DFT results

Q: What does DFT-PBEsol give for rhombohedral MgGe₂ (R3̄m)?
A: The elastic constant C13 is 36.92 GPa, the elastic constant C33 is 87.49 GPa, the elastic constant C44 is 23.49 GPa, the Poisson's ratio (Hill average) is 0.283, the longitudinal speed of sound in a polycrystal is 4.548 km/s and the transverse speed of sound in a polycrystal is 2.501 km/s.

Task: estimate the DFT (LDA) result for YCuS2 (P3m1).
Answer: elastic constant C13 58.57 GPa, elastic constant C33 171.4 GPa, elastic constant C44 29.07 GPa, Poisson's ratio (Hill average) 0.310, longitudinal speed of sound in a polycrystal 5.584 km/s and transverse speed of sound in a polycrystal 2.928 km/s